First-principles data

1. AlTi5ZrAs2 (Amm2, orthorhombic): DFT (PBEsol) ΔH_f -0.6 eV per atom
2. Sn2SrBa3O6 (P-3m1, trigonal): r2SCAN meta-GGA ΔH_f -2.5 eV per atom